DFT results

optB86b-vdW run on ordered GeS0.5Te0.5 (Cm), (010) facet, film thickness 11.9 Å finished: ionization potential (IP) = 4.93 eV
DFT (PBEsol) run on CoNiAl2 (Pmm2), (110) surface, 8.7 Å film finished: electron work function = 4.62 eV
DFT (PBEsol) run on B2SbAs (P-4m2) finished: calculated VBM–CBM gap = 0.76 eV
PBEsol+D3(BJ) run on cristobalite-type GeO2 (P41212), (001) facet, film thickness 5.4 Å finished: calculated direct gap Eg,dir = 2.029 eV [observed: bulk GeO2 (rutile, P42/mnm): optical gap 5.35 eV (direct-allowed transition)]